Formula	Case	Method	Remark	Impurity segregation energy at the most favourable site with respect to a substitutional lattice site in bulk NiSi₂ (negative = exothermic) [eV]
S replacing Ni at the coincident-site interface formed by Si-terminated NiSi₂(111) and Ta-terminated WC-type TaN(0001)	Γ = 1/0.88 atoms/nm², 7:12 interface supercell, twisted by 10.9°, TaN lattice strained -1% and -1%	PBEsol	not checked against measurements; an idealized interface, with no sites tried inside the TaN; the solute relaxes over 1 Å off that site	-2.35